Formula & Symmetry & Case & Method & Result \\
\hline
HfTi2Ni2Si3 & Pm & - & HISS & electronic DOS in a window of about ±0.4 eV centered on the Fermi energy 0.534 states/eV per atom \\
Zr3Hf4C7 & Cm, monoclinic & - & HSE06 & electronic DOS in a window of about ±0.4 eV centered on the Fermi energy 0.106 states/eV per atom \\
EuLiPSe4 & Ama2, orthorhombic & - & PBEsol & electronic DOS in a window of about ±0.4 eV centered on the Fermi energy 1.292 states/eV per atom; spin polarisation of the electronic states near the Fermi level 95.75 %; maximum site-projected spin moment 6.783 μ_B \\
CuYSi & Pmmm, orthorhombic & antimony replacing silicon (Sb_Si), 1 in every 8 substituted & HSE06 & electronic DOS in a window of about ±0.4 eV centered on the Fermi energy 0.363 states/eV per atom \\